| Compound | Space group | Case | Method | Remark | Result |
|---|---|---|---|---|---|
| alpha-quartz GeO₂ | - | N_{O}–N_{O} complex, charge +1, spin 1/2, about C1 symmetry, nucleus: Ge with 3 O at 1.71 to 1.74 Å and 1 N at 1.92 Å, 2.72 Å from the atom with the most spin | DD-PBE0 on HSE06 geometries | - | nuclear quadrupole coupling constant CQ of ⁷³Ge -38.3 MHz; integrated spin magnetization in the atom's Voronoi volume 0.001 electrons |
| Re | P6₃/mmc, No. 194 | vacancy-assisted Na migration, on the Re sublattice, in a pair with one Re vacancy | optB86b-vdW on r2SCAN geometries | the same calculation in r2SCAN missed its lab check on differences between solutes | activation energy for diffusion including vacancy formation, thermal equilibrium vacancies 4.51 eV; activation energy of diffusion at a fixed vacancy concentration 1.18 eV |
| hydroxylated monoclinic HfO2(-111), with 2.3 terminal OH and 2.3 bridging OH per nm² | - | gain peak (mostly the antisymmetric deformation of CH3 bonded to C) in the infrared difference spectrum (after less before, reacting groups only, field normal to the surface, 20 cm-1 line width) of the step O-H* + Ru(EtCp)(dmpd) → O-Ru(EtCp)* + Hdmpd (dmpd = 2,4-dimethylpentadienyl), 1.3 nm² cell | r2SCAN+rVV10 | such values missed their lab check in r2SCAN+rVV10; the product may have lower forms | harmonic vibrational frequency 1488 cm⁻¹ |
| splitting of surface-bound N₂H₄ into 2 surface-bound NH₂ fragments on the (110) face of molybdenum already carrying 7.1 CO per square nanometer | - | lateral cell area: 1.12 nm² | optB88-vdW//rev-vdW-DF2 | the same calculation in rev-vdW-DF2 missed its lab check on clean surfaces' barriers | activation barrier relative to the adsorbed reactant 0.56 eV; reverse activation barrier from the separately adsorbed products 2.86 eV; coverage-induced shift of the transition-state energy from its clean-surface value, both relative to the gas phase -0.31 eV |
| rutile SnO2 | P42/mnm | Tc on Sn's site, charge 0, spin 3/2, about D2h symmetry, nucleus: Sn with 6 O at 2.06 to 2.07 Å, 3.71 Å from the atom with the most spin, mean of 4 alike, the higher in isotropic coupling's size of 2 such | DD-PBE0 on HSE06 geometries | the isotropic part lacks core polarization | ¹¹⁹Sn isotropic hyperfine parameter -35.2 MHz; anisotropic ¹¹⁹Sn hyperfine coupling constant b (A∥ = a + 2b) -1.43 MHz |
| layered hexagonal Al₀.₇₅Sc₀.₂₅N (held flat) where O fills 6.25% of the anion sites and compensating vacancies fill 2.08% of the cation sites | - | on a wurtzite-phase (0001) template at -1% epitaxial strain, single quasirandom Al₃₅Sc₁₂N₄₅O₃ supercell | HSE06 on r2SCAN+rVV10 geometries | not checked against measurements | energy above the wurtzite film 351.8 meV per formula unit |
| Ti₃AlC(001)/a-HfO₂/Ti₃AlC(001) MIM structure | - | interstitial H (4.0 Å into the electrode from the electrode's outer plane; nearest its centre are H at 0.0 Å, Ti at 2.0 Å and Al at 2.0 Å) in a stack | PBEsol on r2SCAN geometries | atoms' shifts narrowly missed their lab check; one small model of the interface; the stack's own moments are left out | defect-induced C 1s core-level binding-energy shift without final-state effects, for an individual atom 3.0 Å from the defect centre 0.02 eV; defect-induced Ti 2p core-level binding-energy shift without final-state effects, for an individual atom 3.5 Å from the defect centre 0.01 eV; mean initial-state Ti 2p core-level shift (CLS) in binding energy due to the defect for 5 atoms at 3.6 Å from its centre 0.01 eV |
| wurtzite-phase Al₀.₆₇Sc₀.₃₃N (0001) layer between two grounded Ti-terminated TiN (111) contacts | - | 8 cation planes thick, ordered alloy with zigzag chains of the rarer cation, rock-salt TiN strained to fit the film, abrupt single-domain model, with Ta in place of the metal of the electrode's first plane at its top interface, polarized away from the top interface, at the interface that the polarization points toward | r2SCAN+rVV10 | not checked against measurements; the electrode is strained by up to 5.6%; an electrode reconstructed | interfacial Sc–Ti contact density (Sc in the film, Ti in the electrode) 25.3 per nm²; shortest contact distance between film Sc and electrode Ti atoms 2.79 angstrom; average Sc(film)–Ti(electrode) bond length 3.66 angstrom; interfacial Al–Ti contact density (Al in the film, Ti in the electrode) 21.7 per nm²; shortest contact distance between film Al and electrode Ti atoms 2.96 angstrom; average Al(film)–Ti(electrode) bond length 2.99 angstrom |
| gaseous NbF5(SMe2)⁺ | - | doublet, in loosely held pieces, cation of: (dimethyl sulfide)pentafluoroniobium | ωB97X-D3(BJ) | - | Hirshfeld partial charge on niobium 1.19 e; lowest F Hirshfeld atomic charge -0.28 e; most positive Hirshfeld charge on a single F atom -0.19 e; Hirshfeld spin population ρ_spin(Nb) 0.00; minimum Hirshfeld atomic spin population ρs(F) 0.00; max. Hirshfeld spin on any one F atom 0.03 |
| amorphous In-Ga-Zn oxide (In:Ga:Zn = 2:3:1) | - | In atom (with a share of the trapped electrons; neighbours O at 2.14, 2.15, 2.19 and 2.23 Å; nearest metal In at 2.92 Å; 2.05 Å from the defect) at an O vacancy holding one H (charge -1; as H on metal; the missing O was bonded to 2 In and 2 Ga; nearest metals In at 1.6 Å, In at 2.1 Å, Ga at 2.2 Å, Ga at 2.3 Å and Zn at 3.4 Å) | r²SCAN | not checked against measurements; a learned potential made the glass; metals trap two of the electrons, and in HSE06 such forms are almost never as stable as charge +1; without the cell's charged background, about 0.2 eV higher per unit of positive charge; with the core hole its sign may differ | initial-state In 1s core-level binding energy shift relative to the In average in the defect-free film -0.05 eV; initial-state indium 1s core-electron binding energy minus that of the same atom without the defect -0.13 eV |
| cluster of 3 Rh atoms on W(110) precovered with 0.5 ML of O at threefold sites in a (2×1) pattern | - | most stable isomer identified, with any surface reaction | r2SCAN+rVV10 | this method missed its lab check; it reacts with the surface, and a lower structure may well be missing | island binding energy per atom with respect to well-separated adatoms (> 0 if bound) 0.25 eV |
| amorphous form of InGaZnO₄ | - | Ga atom (neighbours O at 1.87, 1.88 and 1.90 Å; H at 1.73 Å; nearest metal Ga at 2.91 Å; 1.66 Å from the defect) at an O vacancy holding one H (charge 0; as H on metal; the missing O was bonded to 2 Ga and 1 Zn; nearest metals Ga at 1.7 Å, Ga at 1.8 Å, Zn at 2.0 Å, Zn at 3.8 Å and In at 3.8 Å) | HSE06 on r2SCAN geometries | not checked against measurements; a learned potential made the glass; it may ionize in a larger cell; this method's Ga and In couplings were 30 to 70% too small in two measured radicals; the isotropic part lacks core polarization; this form is never the stable one in HSE06 | ⁶⁹Ga isotropic HFC constant 121 MHz; principal value of A(⁶⁹Ga) with the smallest magnitude 97.0 MHz; intermediate-magnitude principal component of the gallium-69 hyperfine interaction 99.0 MHz; principal value of A(⁶⁹Ga) with the largest magnitude 167 MHz |
| α-Al₂O₃(0001) (hydroxylated, bridging OH: 15.3 nm⁻²) | - | band of the Hf-O stretch of O bonded to C and Hf (one mode per cell) at the reacting site after the step O-H* + Hf(MeCp)2Me(OMe) → O-Hf(MeCp)2(OMe)* + CH4, A_cell = 1.4 nm² | r2SCAN+rVV10 | the product may have lower forms; less sure, as it couples to atoms that were held | contribution of the assigned motion to the band 58 % |
| Si–N bond cleavage by H₃PO₄ together with H₃O⁺ in the silicon nitride cluster model Si(NH₂)(OH)₂-NH₂ in aqueous solution | - | associative mechanism, 3 additional explicit waters, preformed etchant complex at 1 mol/L | ωB97M-V/C-PCM//B3LYP-D4 | this method missed its lab check; ωB97M-V's Si-N barriers are far below those from measured etch rates | activation free energy at 25 °C (largest rise from the reactants or any earlier minimum) 29.2 kJ mol⁻¹; log10(k_Eyring/s⁻¹) per bond at 25 °C with 1 mol/L pre-associated etchant 7.7 |
| Si(111) with every atop Si site capped by one H atom | - | ordered monolayer of the alkene C8H3F5 (Si-H* + R-CH=CH2 → Si-CH2CH2R*, R = pentafluorophenyl), molecules packed at 3.91 per nm², 2 to a cell | rev-vdW-DF2 | this kind of calculation missed its lab check; such tilts were far too large | average tail tilt angle from the surface normal 13 ° |
| gaseous Ru(CO)3(NCMe) | - | name: (acetonitrile)tricarbonylruthenium | ωB97M-V//ωB97X-D3(BJ) | not checked against measurements; the ion may have a lower form | adiabatic EA with rearrangement of the anion 0.96 eV |
| a-InGaZnO (In:Ga:Zn = 3:2:1) | - | O atom (bonded to 2 In and 1 Ga; to 3 In and 1 Ga without the defect; 3.22 Å from the defect) at an O vacancy (charge +2; the missing O was bonded to 2 In and 1 Ga; nearest metals Ga at 2.3 Å, In at 2.5 Å, In at 2.6 Å, Zn at 2.9 Å and In at 3.1 Å) | LAK on r2SCAN geometries | such values missed their lab check; a learned potential made the glass | ¹⁷O quadrupole coupling constant (C_Q) 4.19 MHz |
| decomposition of SiH₃CH₃* to CH₃* + SiH₃* on CH₂CHCH₂-covered Ni/Si-terminated NiSi(111) at 1.7 CH₂CHCH₂/nm² | - | lateral cell area: 1.16 nm² | harmonic transition-state theory on rev-vdW-DF2 | this method missed its lab check on clean surfaces' barriers | log10 of the rate constant of the forward reaction in s⁻¹ at 200 °C 1.4; log10 of the rate constant of the forward reaction in s⁻¹ at 300 °C 2.9; log10 of the rate constant of the forward reaction in s⁻¹ at 400 °C 3.9; log10 of the backward rate constant in site⁻¹ s⁻¹ at 300 °C and unit coverages -6.9; base-10 logarithm of the reaction probability per incident gas molecule at 300 °C, if not blocked by the layer -8.9 |
| reactant complex of the gas-phase ligand exchange Ti(CH3CH(CH3)O)4 + SiH2Cl2 → Ti(CH3CH(CH3)O)3Cl + SiH2ClOCH(CH3)2 | - | multiplicity: singlet | PBE0-D3(BJ)//ωB97X-D3(BJ) | not checked against measurements | H(298 K) − ΣH(free reactants, 298 K) -28.7 kJ mol⁻¹ |
| abstraction Al(CH₃)₂Cl(g) + Br(g) → Al(CH₂)(CH₃)Cl(g) + HBr(g) | - | - | transition-state theory with Eckart tunneling on CCSD(T)//ωB97X-D3(BJ) | this method's rates of abstraction were about tenfold off measurements; the pair may be trapped as a complex; its basis overbinds saddles with such heavy atoms, so the barrier is probably too low | log10(k∞/cm³ molecule⁻¹ s⁻¹) at 100 °C -16.5; log10(k∞/cm³ molecule⁻¹ s⁻¹) at 200 °C -15.4; log10(k∞/cm³ molecule⁻¹ s⁻¹) at 300 °C -14.6; log10(k∞/cm³ molecule⁻¹ s⁻¹) at 400 °C -14.0 |
| reaction Al(acac)Cl* → Al(acac)* + Cl* on Al/Cu-terminated θ-CuAl2(101) | - | acac: acetylacetonate | rev-vdW-DF2 | this method missed its lab check; the top lies below the separated reactants or products | activation barrier relative to the adsorbed reactant 0.60 eV |
| reaction SiH3CH3* → CH3* + SiH3* on Ni-terminated δ-Ni2Si(100) (axes b < a < c) precovered with 5.7 Cl per nm² | - | lateral cell area: 1.05 nm² | r2SCAN+rVV10//rev-vdW-DF2 | not checked against measurements | reaction energy at infinite separation of the adsorbed species 0.05 eV |
| first intermediate (IM1) of the aqueous MoO₂(OH)-OMoO₂OH + H₂SO₄ reaction (Mo–O cleavage, MoO₃ cluster model) | - | 3 further explicit waters, etchant at 1 mol/L, its parts already together, a path on which the metal first binds the new group; at this point: with the bond whole and a new group other than water on the metal | ωB97M-V/SMD//B3LYP-D4 | - | bond order (Wiberg) of the Mo–O linkage to the departing fragment 0.74; IAO partial charge of the central Mo 1.87 e; IAO-derived partial atomic charge on the O being displaced -0.74 e |
| CoSi | P2₁3, No. 198 | P bound to the Si vacancy, P coordinated by 7 Co and 6 Si | r²SCAN | rough, from a coarse k-mesh | relaxation volume -0.6 Å³ |
| isolated system of one neutral hafnium atom and one neutral thallium atom | - | lowest electronic state found, relative to the separated-atom limit | scalar-relativistic PBE0 | not checked against measurements; lacks spin-orbit coupling, which matters here | pair interaction energy at an interatomic distance of 2 Å 4.713 eV; pair interaction energy at an interatomic distance of 2.2 Å 1.291 eV; pair interaction energy at an interatomic distance of 2.4 Å -0.348 eV; pair interaction energy at an interatomic distance of 2.6 Å -1.126 eV |
| vacancy-compensated Y-doped HfO₂ in the antipolar Pbca structure, 6.25% Y on cation sites, 1.56% V_O on O sites | - | coherent with the (111) plane of the polar phase at -2% biaxial strain, in its own most stable orientation, one SQS supercell (Hf₃₀Y₂O₆₃) | r2SCAN+rVV10 | not checked against measurements | shortest pseudocubic lattice parameter 4.995 angstrom; intermediate pseudo-cubic cell parameter 5.036 angstrom; longest edge of the pseudocubic cell 5.186 angstrom |
| interstitial Sb atom in phosphosilicate glass with P/Si ratio 1/8 | - | charge state q = 0, arithmetic mean over cells | DD-PBE0 on r2SCAN geometries | not checked against measurements; the glass is a bond-switching model; a lower path may be missing | Em (10 Å, from lowest-energy site) 2.16 eV |
| H_i near the o-Hf₀.₅Zr₀.₅O₂(100)/a-Al₂O₃ interface | - | 6.4 Å into the orthorhombic Hf0.5Zr0.5O2 from interface 1, bonded to 1 O at charge +1, bonded to 1 Hf + 2 Zr at charge -1, Fermi level at the VBM of orthorhombic Hf0.5Zr0.5O2, against H2 molecules | HISS | one site in one model; the H stays a proton, with its electrons on the stack's own atoms; not checked against measurements | formation energy, charge state 0 2.68 eV |
| the reaction SiH4* → SiH3* + H* on Ru/Si-terminated CsCl-type RuSi(110) precovered with 13.4 O per nm² | - | 0.97 nm² cell | harmonic transition-state theory on RPBE//rev-vdW-DF2 | the surface itself rearranges; the layer rearranges into a lower form than its reference; it may split as it lands; the layer has a lower arrangement that the search missed; counts from the reactant's rearranged layer; the top may be too high, as its layer is in a higher form than the reactant's; may include a further rebuilding of the surface; DFT didn't follow the whole path; an earlier saddle may be higher; the reactant is unbound in this method, so this means little | log10 of the rate constant of the forward reaction in s⁻¹ at 200 °C 0.5; log10 of the rate constant of the forward reaction in s⁻¹ at 300 °C 2.3; log10 of the rate constant of the forward reaction in s⁻¹ at 400 °C 3.5 |
| α-AlF₃(01-12) + 1 AlF₃ | - | added Al atom (originally bonded to 5 F) carrying 1 OH (the surface has 1 F fewer), A = 1.92 nm² per surface cell | r2SCAN+rVV10 | - | Bader charge on Al 2.63 e; Q_Bader(ligands, total) -0.83 e; outward relaxation of the Al atom -0.02 angstrom; minimum Al-surface bond length 1.85 angstrom; no. of Al-surface bonds left 3 |
| gaseous InHFCl | - | name: chlorofluorohydridoindium | G0W0@ωB97X-D3(BJ)//ωB97X-D3(BJ) | not checked against measurements | electron binding energy of occupied level 2, numbered downward from the highest with degenerate levels taken together 12.0 eV; electron binding energy of occupied level 3, numbered downward from the highest with degenerate levels taken together 12.4 eV; electron binding energy of occupied level 4, numbered downward from the highest with degenerate levels taken together 13.5 eV; electron binding energy of occupied level 5, numbered downward from the highest with degenerate levels taken together 13.7 eV; electron binding energy of occupied level 6, numbered downward from the highest with degenerate levels taken together 13.9 eV; electron binding energy of occupied level 7, numbered downward from the highest with degenerate levels taken together 15.8 eV |
| LaCl₃(10-10) surface | - | ligand transfer Cl* + Hhfac → hfac* + HCl, which hands hfac to a top La atom (originally bonded to 8 Cl), A = 1.96 nm² per surface cell | rev-vdW-DF2//r2SCAN+rVV10 | r2SCAN+rVV10 missed its lab check on barriers | ΔE‡ relative to the adsorbed state 0.53 eV; transition-state energy relative to the separated reactants -0.27 eV; reverse activation energy from the adsorbed products 0.09 eV; maximum energy climb along the path through desorption, from any state to a later one 0.67 eV |